Calculated properties

| Formula | Space group | Functional | Remark | Result |
|---|---|---|---|---|
| orthorhombic NbCo | Pnma, orthorhombic | r2SCAN | With all its spins parallel, the crystal lies 40 meV per spin above this order in r2SCAN, which is far less than in the model. So its spins don't follow the model, and none of these values can be relied on | average spin moment per Co atom including induced moments 0.73 μ_B |
| orthorhombic Na₂GaCrF₈ | Cmmm, orthorhombic | r2SCAN+U | - | average spin moment per Cr atom including induced moments 3 μ_B |
| tetragonal CaFeCoSi₂ | I-4m2, tetragonal | r2SCAN | - | average spin moment per Fe atom including induced moments 0.96 μ_B |
| buetschliite-type K₂Mn(SeO₃)₂ | - | r2SCAN+U | - | average spin moment per Mn atom including induced moments 5 μ_B |